Computed values

HSE06 on r2SCAN geometries gives an O atom (bonded to 2 In and 2 Zn; 3.71 Å from the defect) at an O vacancy holding one H (charge +1; as H on metal; the missing O was bonded to 2 In and 2 Zn; nearest metals Zn at 2.0 Å, In at 2.2 Å, Zn at 2.3 Å, In at 2.4 Å and In at 2.8 Å) in amorphous ternary oxide containing indium and zinc in a mole ratio of 1 to 5 (remark: such values missed their lab check; a learned potential made the glass) a NQCC C_Q for ¹⁷O of -2.84 MHz.